DFT results

Q: What does HSE06 on r2SCAN+rVV10 geometries give for w-AlN:Sc with Sc at 50% of cation sites (cell relaxed to zero stress, single Al₂₄Sc₂₄N₄₈ SQS, lowest-energy polarization inversion path found with no imposed uniformity, 48 f.u.) (remark: not checked against measurements; the saddle is unconfirmed)?
A: The energy barrier to polarisation reversal, ΔEb is 12.2 meV per formula unit.

Task: estimate the transition-state theory on HSE06-D3(BJ)//r2SCAN+rVV10 with a CCSD(T) cluster correction result for the etch step (*Si)(*SiH)2Si(OH) + H2O(g) → (*Si)(*SiH)Si(OH)2 + *SiH2 (H2O breaking the Si-Si chain bond) on H-terminated Si(110) (one H per surface Si atom) (1.25 nm² supercell) (remark: r2SCAN+rVV10 missed its lab check on barriers).
Answer: log10(r/s⁻¹) for barrier crossing per vacant site from the gas at 1 Torr and 25 °C -33.3, log10(r/s⁻¹) for barrier crossing per vacant site from the gas at 1 Torr and 250 °C -18.1, log10(r/s⁻¹) for barrier crossing per vacant site from the gas at 1 Torr and 600 °C -9.9, common logarithm of the rate coefficient in s⁻¹ for crossing the barrier from the adsorbed state at 25 °C -28.3, common logarithm of the rate coefficient in s⁻¹ for crossing the barrier from the adsorbed state at 250 °C -11.4 and common logarithm of the rate coefficient in s⁻¹ for crossing the barrier from the adsorbed state at 600 °C -2.4

Task: estimate the RPBE ΔSCF on r2SCAN+rVV10 geometries result for a surface Ru atom (bonded to 6 Al and 4 Ru, and to Cl of the adsorbate; level with the adsorbate-free surface's top heavy atom; one of 2 alike) beside reacted ClF3 (split into Cl (on Al and Ru), F (on Al and Ru) and 2 × F (on Al)) on bare, unpassivated (110) RuAl (adsorbate coverage of 1.00 per nm²) (remark: its lab check passed, but had no case like this; its calibration, in a metal, may not carry over; other products may be lower).
Answer: Ru 3d5/2 core-level binding energy relative to EF (calibrated against one experimental peak) 278.58 eV

Q: What does PW6B95-D3(BJ)//ωB97X-D3(BJ) give for the gas-phase silylation MoO2(acac)2 + Si2H6 → MoO2(SiH3)(acac) + SiH3OC(CH3)(CHC(CH3)(O)) (acac: acetylacetonate) (remark: not checked against measurements; a species has a lower, rearranged form)?
A: The heat of reaction ΔH at 298 K is 54.9 kJ/mol.

Q: What does r²SCAN give for LaPd₂Ga₃ [P6/mmm] (r²SCAN geometry)?
A: The specific Sharvin conductance, (0001) plane is 0.430 ×10¹⁵ S/m², the specific Sharvin conductance, (101̄0) plane is 0.633 ×10¹⁵ S/m², the specific Sharvin conductance, (112̄0) plane is 0.652 ×10¹⁵ S/m² and the specific Sharvin conductance, (101̄1) plane is 0.598 ×10¹⁵ S/m².

Task: estimate the TASK on r2SCAN+rVV10 geometries result for phosphorus-doped 2H-MoTe₂ (P63/mmc) at a doping concentration of 1.6×10²¹ cm⁻³ (6.25% of Te sites) (bulk layered material, ordered neutral dopants, lattice constants fixed at pristine r2SCAN+rVV10 values, SOC neglected) (remark: not checked against measurements; its carriers are neither clearly free nor bound).
Answer: energy of the conduction valley at K relative to the band edge (undoped host) 0.027 eV, change on doping in the energy of the conduction valley at K relative to the band edge -0.141 eV and depth of the valence valley at K below the valence band edge (undoped host) 0.038 eV

Task: estimate the rev-vdW-DF2//r2SCAN+rVV10 result for H2S adsorbed on graphite(0001) (non-dissociative adsorption, θ = 0.77 nm⁻²) (remark: not checked against measurements).
Answer: E_ads (negative for stable adsorption) -0.18 eV

Q: What does rev-vdW-DF2//r2SCAN+rVV10 give for the reaction Zn(HCOO)* + F* → Zn vacancy + ZnF(HCOO)(g) at a top Zn atom (originally bonded to 4 F and 1 O) on F-terminated wurtzite ZnO(101̄0) with 11.9 F/nm² (surface unit cell of 1.34 nm²) (remark: not checked against measurements; the surface is metastable, as it has a lower form)?
A: The etch product desorption energy is 2.24 eV.

Q: What does r2SCAN-D4//PBE0-D3(BJ) give for the gas-phase reaction cyclo[CH(SiI3)CHCHCHCH] → cyclo[CHCHCHCHCHI] + SiI2 (remark: not checked against measurements)?
A: The ΔH_rxn at 298 K is 282.6 kJ/mol.

Q: What does HSE06 on r2SCAN geometries give for an In atom (neighbours O at 2.10, 2.13, 2.15, 2.22 and 2.23 Å; nearest metal Ga at 2.99 Å; 4.42 Å from the defect) at an O vacancy (charge +1; the missing O was bonded to 3 In; nearest metals In at 1.8 Å, In at 2.1 Å, In at 2.3 Å, In at 3.1 Å and Ga at 3.3 Å) in amorphous mixed oxide of indium, gallium and zinc in the atomic proportions 2:1:1 (remark: not checked against measurements; a learned potential made the glass; it may ionize in a larger cell; this method's Ga and In couplings were 30 to 70% too small in two measured radicals; the isotropic part lacks core polarization; this form is never the stable one in HSE06)?
A: The isotropic hyperfine parameter a for In-115 is 324 MHz, the principal ¹¹⁵In hyperfine coupling constant of least magnitude is 316 MHz, the intermediate-magnitude principal value of the ¹¹⁵In hyperfine tensor is 316 MHz and the principal hyperfine parameter Aii of ¹¹⁵In (largest in magnitude) is 338 MHz.

Q: What does scalar-relativistic r2SCAN give for the isolated neutral Ta–W diatomic system (spin treatment: unrestricted, state: lowest found)?
A: The expectation value of the S² operator with the atoms 1 Å apart is 0.75, the expectation value of the S² operator with the atoms 1.1 Å apart is 0.75, the expectation value of the S² operator with the atoms 1.2 Å apart is 0.75, the expectation value of the S² operator with the atoms 1.3 Å apart is 0.75, the expectation value of the S² operator with the atoms 1.4 Å apart is 0.75 and the expectation value of the S² operator with the atoms 1.5 Å apart is 0.75.

Q: What does PBEsol give for substitutional W on Si sites at the (011) twin boundary of C54-TiSi₂ (solute coverage of one atom per 1.13 nm², a < b < c setting) (remark: not checked against measurements)?
A: The Rice-Wang change in work of separation per solute atom, solute at its most stable site on either fracture surface (negative if embrittling) is -0.81 eV.

Q: What does ωB97M-V//ωB97X-D3(BJ) give for the product complex of the gas-phase ligand exchange IrCp(CO)2 + Al(CH3)3 → Ir(CH3)(CO)2 + Al(CH3)2Cp (S = 0) (remark: not checked against measurements)?
A: The ΔH_298 with respect to the isolated reactants is -2.7 kJ/mol.

Task: estimate the transition-state theory with Eckart tunneling on ωB97M-V//ωB97X-D3(BJ) result for the gas-phase reaction Ru(chd)(CO)2 + Si(OOH)(OSiH3)3 → RuH(OOSi(OSiH3)3)(chd)(CO)2 (second reactant: a molecular model of a hydroperoxide; surface modeled: silica; chd: 1,3-cyclohexadiene) (remark: not checked against measurements).
Answer: log10 of the per-collision reaction probability at 100 °C in the high-pressure limit -13.8, log10 of the per-collision reaction probability at 200 °C in the high-pressure limit -12.7, log10 of the per-collision reaction probability at 300 °C in the high-pressure limit -11.9 and log10 of the per-collision reaction probability at 400 °C in the high-pressure limit -11.4

Q: What does rev-vdW-DF2//r2SCAN+rVV10 give for atomic Cl adsorbed on fluorinated bixbyite Y2O3(111), with 3.1 bridging F per nm² (0.52 adsorbates per nm²) (remark: not checked against measurements; a self-trapped state could be lower; the gap nearly closes, so it's sensitive to the cell and method)?
A: The E_ads (negative for stable adsorption) is -2.28 eV and the adsorption energy with respect to 1/2 Cl₂(g) is -0.87 eV.

Task: estimate the r²SCAN result for Al on Hf's site in a stack of monoclinic HfO2(010) between TiN(001) electrodes (10.7 Å from the electrode's outer plane at interface 1, in the monoclinic HfO2, at a site bonded to 7 O, 9.4×10¹³ per cm²) (remark: one site in one model).
Answer: defect charge state q at the Fermi level of the electrode -1 e, number of electrons transferred from the defect to the electrode (Bader) -0.45, aluminum Bader charge 2.60 e and length of the shortest bond formed by the Al atom, with O 1.84 angstrom

Q: What does collision-limit rate theory on PBE0-D3(BJ)//ωB97X-D3(BJ) give for the homogeneous gas-phase protolytic reaction between AlCl₃ and CH₃OH producing Al(CH₃O)Cl₂ and HCl (remark: the same calculation in ωB97M-V missed its lab check on rates; no saddle was found, and the real rate may be far lower; the pair may be trapped as a complex)?
A: The common logarithm of an upper bound on the second-order rate coefficient in cm³ molecule⁻¹ s⁻¹ at 100 °C in the infinite-pressure limit is -12.2, the common logarithm of an upper bound on the second-order rate coefficient in cm³ molecule⁻¹ s⁻¹ at 200 °C in the infinite-pressure limit is -11.6, the common logarithm of an upper bound on the second-order rate coefficient in cm³ molecule⁻¹ s⁻¹ at 300 °C in the infinite-pressure limit is -11.3 and the common logarithm of an upper bound on the second-order rate coefficient in cm³ molecule⁻¹ s⁻¹ at 400 °C in the infinite-pressure limit is -11.0.

Task: estimate the LDA on r2SCAN+rVV10 geometries result for a slab model of the tetragonal HfO₂ (100) surface (P42/nmc, free-standing, 8 cation layers) (hkl in the 3.6 × 3.6 × 5.2 Å cell setting, 4 H₂O/37 Å² adsorbed on each face) (remark: not checked against measurements; it may have no barrier to the lower form; some molecules are loosely bound and turn easily; sensitive to the arrangement of H; only metastable).
Answer: abs. face-to-face vacuum-level offset 0.49 eV

Q: What does B2GP-PLYP-D3(BJ)//ωB97X-D3(BJ) give for gaseous Mo(NtBu)2(NMe2)2 (name: bis(tert-butylimido)bis(dimethylamido)molybdenum) (remark: not checked against measurements)?
A: The AIE is 6.86 eV, the EA (adiabatic) is 0.03 eV and the anion vertical detachment energy is 0.87 eV.

Task: estimate the RPBE//rev-vdW-DF2 result for the loss of one H atom from adsorbed N₂H₄ to the Rh(211) surface, leaving NH₂NH* and H*.
Answer: transition-state energy relative to the adsorbed reactant 0.85 eV and energy of the activated complex relative to the reactant in the gas phase -0.08 eV

Task: estimate the transition-state theory on r2SCAN+rVV10 result for the reaction MoO2Cl2 → MoO2Cl* + Cl* at a full inhibitor layer of aniline (bound by aniline → aniline*; 1.8 per nm²), less one molecule per cell, on bare Pt(111) (1.67 nm² cell, gas at 10 Pa) (remark: not checked against measurements; the product can fall back, so it assumes a further step that takes 1 s; with estimated vibrations).
Answer: log10(net TOF / s⁻¹) at 250 °C, without competing reactions 1.9, log10(net TOF / s⁻¹) at 400 °C, without competing reactions 1.6 and log10(net TOF / s⁻¹) at 550 °C, without competing reactions 0.4

Q: What does ωB97M-V//PBE0-D3(BJ) give for the gas-phase reaction NbCl5(py) → NbCl5 + pyridine (py: pyridine) (remark: not checked against measurements)?
A: The bond dissociation enthalpy, ΔH_298 is 111.1 kJ/mol, the Gibbs free energy of reaction at 298 K and 1 bar is 60 kJ/mol, the Gibbs free energy of reaction at 500 K and 1 bar is 24 kJ/mol and the Gibbs free energy of reaction at 700 K and 1 bar is -11 kJ/mol.

Task: estimate the scalar-relativistic ωB97M-V result for the isolated neutral B–Br diatomic system (lowest state identified, atoms colliding head-on, vs. initial relative kinetic energy) (remark: not checked against measurements).
Answer: distance of closest approach r0 at E = 1 eV 1.376 angstrom, distance of closest approach r0 at E = 3 eV 1.324 angstrom, distance of closest approach r0 at E = 10 eV 1.205 angstrom, distance of closest approach r0 at E = 30 eV 1.030 angstrom, distance of closest approach r0 at E = 100 eV 0.781 angstrom and distance of closest approach r0 at E = 300 eV 0.552 angstrom

Q: What does PBEsol give for boron at the coincidence-lattice interface of iridium (111) with the nitrogen-terminated (111) face of TiN (area per solute 1.02 nm², supercell with 16:13 surface cells, rotation angle 13.9°, in-plane strains in TiN of 0.8% and 0.8%) (remark: the same calculation in r2SCAN missed its lab check; an idealized interface, with no sites tried inside the TiN)?
A: The Rice-Wang change in work of separation per solute atom, solute on the Ir fracture surface (negative if embrittling) is -0.35 eV.